First-principles data

Task: estimate the r2SCAN with a full core hole result for an O atom (neighbours Ga at 1.83 Å (which has 5 O), In at 2.05 Å (5 O), In at 2.12 Å (5 O)) in amorphous In-Ga-O with In:Ga = 1:1 (non-defective cell, melt-quench realization 4, spectrum broadened by 1 eV, photon energies calibrated using the experimental ZnO peak) (remark: not checked against measurements; a learned potential made the glass).
Answer: maximum cross-section σ_max of the 1st of 2 O K-edge absorption peaks 0.77 Mb and σ_peak (O K-edge, 2nd of 2 peaks) 1.21 Mb

Q: What does DFT-r2SCAN give for an O atom (bonded to 2 In, 1 Ga and 1 Zn; 2.90 Å from the defect) (the lower in shift of 2 such) at an O vacancy holding one H (charge +1; as H on metal; the missing O was bonded to 2 In and 2 Zn; nearest metals Zn at 1.8 Å, Zn at 1.9 Å, In at 2.2 Å, In at 2.6 Å and Ga at 3.4 Å) in amorphous In-Ga-Zn-O (In:Ga:Zn = 2:1:2) (remark: not checked against measurements; a learned potential made the glass; without the cell's charged background, about 0.2 eV higher per unit of positive charge; with the core hole its sign may differ)?
A: The initial-state oxygen 1s core-electron binding energy minus its mean value in the film without defects is 0.15 eV and the ΔEB(O 1s, initial state) with respect to the same site in the defect-free cell is -0.15 eV.

Q: What does r2SCAN on HSE06 geometries give for a C_{Si}-Zn_{Si} pair in diamond cubic Si (charge -1, spin 1/2, about Cs symmetry, nucleus: Si with 4 Si at 2.36 to 2.37 Å, 3.88 Å from the atom with the most spin, mean of 2 alike) (remark: the isotropic part lacks core polarization)?
A: The ²⁹Si a_iso is -9.48 MHz and the anisotropic HF interaction constant b for ²⁹Si (defined by A∥ = a + 2b) is -2.45 MHz.

Q: What does HSE06 ΔSCF on r2SCAN+rVV10 geometries give for a surface Ga atom (bonded to 3 O, and to N of the adsorbate; 1.9 Å below the adsorbate-free surface's top heavy atom) beside reacted Ti(NMe2)4 (split into C6H18N3Ti (on O and Zn) and C2H6N (on Ga)) on clean amorphous InGaZnO4 surface (0.86 nm⁻² coverage) (remark: its lab check passed, but had no case like this; one small patch, and a learned potential made the glass; its calibration, in a metal, may not carry over; other products may be lower)?
A: The Ga 2p3/2 XPS peak position on a binding-energy scale zeroed at the adsorbate-free surface's vacuum level and calibrated with one measured line is 1122.87 eV.

Task: estimate the DFT-PBEsol result for a single Ru adatom on Cu(100) with Mo in a quarter of its top layer (remark: the added element's arrangement is assumed).
Answer: nearest Cu neighbor distance in the transition-state geometry of the most favorable hop 2.31 Å, perpendicular height at the transition state for the most favourable hop, referenced to the clean surface's highest atom 1.28 Å, Bader charge at the saddle point of the lowest-barrier hop -0.34 e and adatom local spin magnetic moment, magnitude, by Hirshfeld analysis at the saddle of the minimum-barrier hop 0.00 μB

Task: estimate the rev-vdW-DF2 result for pseudomorphic Rh on Ru(0001) (remark: the same calculation in r2SCAN+rVV10 missed its lab check on wetting).
Answer: layer 1 addition energy per atom, relative to the equilibrium bulk metal (negative: wets) -0.30 eV, ΔEf (ML 2) per atom vs. unstrained bulk metal 0.06 eV, ΔEf (ML 3) per atom vs. unstrained bulk metal 0.04 eV, γ(1 ML/substrate) − γ(bare substrate), with μ_metal = E_bulk -0.75 J/m2, adsorption energy per atom of the first monolayer, free-atom reference (positive = exothermic) 6.41 eV and energy change per atom on swapping the first monolayer with the substrate's outermost layer 0.43 eV

Task: estimate the DFT-PBEsol result for diffusion of the Ge_{Ti}-V_{Ti} complex in C54-TiSi2 (path: the lowest for long-range travel along one line) (remark: a rival form or path lies close; it may have changed its form; not checked against measurements).
Answer: hopping barrier for (001) biaxial strain of -2% 3.789 eV

Task: estimate the r2SCAN+rVV10 result for the reaction O-H* + Ru(PhEt)(Et-chd) → O-Ru(PhEt)(Et-chd·H)* (Ru(PhEt)(Et-chd) = (1-ethyl-1,4-cyclohexadiene)(ethylbenzene)ruthenium) at a full inhibitor layer of acetic acid (bound by AcOH + OH* → C2H3O2* + H2O; 3.4 per nm²), less one molecule per cell, on amorphous SiO2 surface with an OH density of 4.1 nm⁻² (simulation cell cross-section 1.45 nm²) (remark: a spectator ligand has slipped on or left its metal; an unconfirmed saddle; one patch of a glass that a learned potential made; the slab has a lower form).
Answer: atoms-in-molecules (AIM) charge of the reacting O atom at the transition state -1.55 e, atoms-in-molecules (AIM) charge of the reacting H atom at the transition state 0.28 e, atoms-in-molecules (AIM) charge of the reacting Ru atom at the transition state 0.85 e and atoms-in-molecules (AIM) charge of the reacting C atom at the transition state -0.18 e

Q: What does r2SCAN-D4//ωB97X-D3(BJ) give for the gas-phase ligand exchange MoCl5 + BH3 → MoHCl4 + BH2Cl (remark: not checked against measurements)?
A: The transition-state enthalpy at 298 K (relative to the separated reactants, doublet path, step 2 of 2) is -34.1 kJ/mol.

Task: estimate the DFT (LDA) result for monoclinic P21/c HfO2 with uncompensated V_O on 3.12% of the O sites (epitaxially matched to polar-phase (001) at +2% in-plane biaxial strain, oriented to minimize its own energy, Hf32O62 cell) (remark: not checked against measurements).
Answer: shortest axis of the pseudocubic unit cell 5.065 Å, middle pseudocubic lattice parameter 5.073 Å and largest pseudocubic lattice parameter 5.286 Å

Q: What does rev-vdW-DF2 give for CH2CHCH2-precovered Rh(111) (3.0 CH2CHCH2 per nm²) with adsorbed HCOOH (cell cross-section 1.01 nm^2)?
A: The net charge of the adsorbed species by Bader analysis is -0.09 e, the change in work function due to adsorption is -0.25 eV and the wavenumber of the stiffest harmonic adsorbate mode is 2960 1/cm.

Q: What does transition-state theory on r2SCAN+rVV10 give for the reaction N-H* + MoF6 → N-MoF5* + HF at a full inhibitor layer of acetic acid (bound by AcOH + NH2* → C2H3O2* + NH3; 4.3 per nm²), less one molecule per cell, on a-Si3N4 with an areal density of 4.3 per nm² for NH2 and 4.3 per nm² for NH (at a gas pressure of 10 Pa, in a 1.16 nm² simulation cell) (remark: not checked against measurements; its edge-sharing tetrahedra may be unusually reactive; one patch of a glass that a learned potential made; the slab has a lower form; with estimated vibrations)?
A: The log10 of the desorption rate constant of the gaseous product in s⁻¹ at 400 °C is 11.9 and the log10 of the reaction probability per surface collision at 400 °C is -6.6.

Task: estimate the binary-encounter-Bethe (BEB) theory on Hartree-Fock orbitals with an ωB97M-V threshold result for gaseous SiH2MeCl (name: chloro(methyl)silane) (remark: not checked against measurements).
Answer: electron-impact total ionization cross section (TICS) at 100 eV 9.30 Å², electron-impact total ionization cross section (TICS) at 200 eV 7.14 Å², electron-impact total ionization cross section (TICS) at 500 eV 4.07 Å² and electron-impact total ionization cross section (TICS) at 1000 eV 2.43 Å²

Q: What does ωB97M-V//ωB97X-D3(BJ) give for the gas-phase dissociative ionization e⁻ + MeCH=NH → CH3CNH + H⁺ + 2 e⁻ (parent molecule: ethanimine)?
A: The thermochemical threshold at 0 K is 17.49 eV.

Task: estimate the r2SCAN + T-matrix and Boltzmann transport result for an As_{B} center in zinc-blende BN (N_defect = 1e20 cm^-3, charge state +2, free-carrier scattering omitted) (remark: this method missed its lab check on dopants that give free carriers).
Answer: κ_lat at 300 K with the defects modeled as pure mass disorder 353 W/(m·K)

Task: estimate the DFT-r2SCAN result for Al-substituted polar orthorhombic HfO2 with Al on 6.25% of cation sites and 1.56% of the O sites vacant to compensate it ((111) epitaxial film, biaxial strain of +1%, alloy modelled by one Hf30Al2O63 SQS, spatially uniform switching by oxygen transit through the metal planes, via Pbcm) (remark: the same calculation in r2SCAN+rVV10 missed its lab check; real films switch at far lower fields).
Answer: intrinsic coercive field from the maximum slope of the switching path, forward 18.7 MV/cm and homogeneous-switching coercive field from the path's steepest slope, backward 18.3 MV/cm

Q: What does RPBE ΔSCF on r2SCAN+rVV10 geometries give for a surface Ni atom (bonded to 4 Si, and to N of the adsorbate; 0.2 Å above the adsorbate-free surface's top heavy atom) beside intact adsorbed NF3 on bare NiSi (010) substrate (Pnma axes, b < a, c) (0.89 nm⁻² coverage) (remark: its lab check passed, but had no case like this; the thin slab distorts; the surface is metastable, as it has a lower form; at best metastable, as a reacted form is lower)?
A: The Ni 2p3/2 BE shift from the substrate signal is -0.69 eV.

Task: estimate the RPBE ΔSCF on r2SCAN+rVV10 geometries result for a C atom (in C6H5S; bonded to H and 2 C, and to Mo of the surface; C-C 1.43 to 1.46 Å, C-surface Mo 2.23 Å; one of 2 alike) of reacted PhSH (split into C6H5S (on Mo) and H (on Mo)) on clean Mo(110) (0.89 nm⁻² coverage) (remark: its lab check passed, but had no case like this; other products may be lower).
Answer: carbon 1s electron binding energy below the Fermi level after calibration against a single experimental peak 284.03 eV

Q: What does rev-vdW-DF2//r2SCAN+rVV10 give for the reaction Mo(NtBu)2(NMe2)2 → Mo(NtBu)2(NMe2)* + NMe2* (Mo(NtBu)2(NMe2)2 = bis(tert-butylimido)bis(dimethylamido)molybdenum) at a full inhibitor layer of acetic acid (bound by AcOH → C2H3O2* + ½ H2; 5.6 per nm²) on bare TiN(100) (1.78 nm² cell) (remark: not checked against measurements; a higher saddle may lie on the way; a surface atom is drawn up, over an unknown barrier; from a constrained structure, not a true saddle; the inhibitors move aside, over an unknown barrier)?
A: The transition-state energy relative to the separated reactants is 3.31 eV and the ΔETS, inhibited minus uninhibited surface, each at its best site is 5.49 eV.

Task: estimate the G₀W₀@r2SCAN + r2SCAN relaxation energies result for an Au_{Zr} center in ZrO2 (Pca21, No. 29) (remark: spin-orbit coupling matters here, and is left out; less sure for a partly filled d or f shell; the host's gap may be too narrow; not converged with the cell's size; not checked against measurements).
Answer: (-2/-1) defect level above the top of the valence band 2.87 eV and (-3/-2) defect level above the top of the valence band 3.22 eV

Task: estimate the B2GP-PLYP-D3(BJ)//ωB97X-D3(BJ) result for the gas-phase ion-pair formation e⁻ + ZrCpH2 → ZrH2⁺ + Cp⁻ + e⁻ (remark: not checked against measurements).
Answer: thermochemical threshold at 0 K 9.98 eV

Task: estimate the rev-vdW-DF2 result for CH2C(C)C(CH2)CH2* + O* → CH2C(C)C(CH)CH2* + OH* on Ru(10-15).
Answer: C-H bond length in the transition state (breaking bond) 1.50 Å, forming H-O bond distance at the TS 1.26 Å, magnitude of the imaginary vibrational wavenumber at the saddle point, slab kept rigid 1596 1/cm, Bader charge on the adsorbate in the transition state (net) -1.72 e and zero-point energy correction to the forward activation energy -0.17 eV

Task: estimate the DFT (LDA) result for Ba-substituted perovskite SrTiO3 (3 Ba on Sr sites per 4 formula units) (lowest arrangement found, (001) film at +3% biaxial strain, space group Pmm2, pseudocubic axes a ≤ b) (remark: not checked against measurements; for one orientation of the dopants; omits the quantum motion that keeps real SrTiO3 non-polar; includes local shifts around the defects).
Answer: polar displacement parallel to a averaged over titanium sites 0.154 Å, average polar displacement of Ti along b 0.154 Å and polar displacement parallel to c averaged over titanium sites 0.000 Å

Task: estimate the RPBE ΔSCF on r2SCAN+rVV10 geometries result for a surface Ir atom (bonded to 9 Ir, and to S of the adsorbate; 1.1 Å below the adsorbate-free surface's top heavy atom) beside intact adsorbed MeSH on O-covered Ir(111) (0.25 ML, fcc sites, 2×2) (0.98 nm⁻² coverage) (remark: its lab check passed, but had no case like this).
Answer: iridium 4f7/2 electron binding energy below the Fermi level after calibration against a single experimental peak 60.52 eV and Ir 4f7/2 BE shift from the substrate signal -0.29 eV